hybrid DFT (HSE06) predicts that the (11-20) surface of MgCdSeTe (R3m) (6.6 Å film) has an E_surf of 0.33 J/m2. hybrid DFT (HSE06) gives tetragonal Rb2SnBr2Cl4 (I4/mmm) an energy of mixing ΔE_mix (reference states: Rb2SnBr6 and Rb2SnCl6, both in space group Fm-3m) of 3.731 meV atom⁻¹.